Simulation summary

HISS predicts that a Si dangling bond (backed by two Si and one O) near the interface of SiO2 on Si0.75Ge0.25(001) strained to Si (0.7 Å into the Si0.75Ge0.25 from interface 2, total charge 0, reaction: Si-H + HF → Si-F + H2) (remark: one path at one site in one model; an end point may not be fully relaxed; the products have a lower arrangement; not checked against measurements) has an energy of the final state with respect to the neutral passivated site alone and a free HF molecule of -0.02 eV.